Calculated properties

We ran LAK ΔSCF on r2SCAN geometries on a Ga atom (neighbours O at 1.88, 1.92, 1.97 and 2.05 Å; H at 1.63 Å; nearest metal Zn at 2.97 Å; 1.63 Å from the defect) at an O vacancy holding one H (charge -1; as H on metal; the missing O was bonded to 2 Ga and 1 Zn; nearest metals In at 2.0 Å, In at 2.1 Å, In at 2.4 Å, Ga at 2.8 Å and Ga at 3.5 Å) in amorphous InGaZnO4 (remark: not checked against measurements; a learned potential made the glass; it may ionize in a larger cell; metals trap two of the electrons, and in HSE06 such forms are almost never as stable as charge +1; without the cell's charged background, about 0.2 eV higher per unit of positive charge) and found that its ΔBE(Ga 2p) relative to the Ga mean in the defect-free film is -0.48 eV.